Computed values

[HSE06+D3(BJ)] Mo_Si substitutional defect near the interface of amorphous SiO2 on 1L MoS2, 4-coordinated site (all O) in amorphous SiO2, 3.1 Å away from interface 2 (remark: one site in one model; this method missed its lab check): isotropic Mo-95 hyperfine coupling of the atom with the most spin (charge state 0) = 96.0 MHz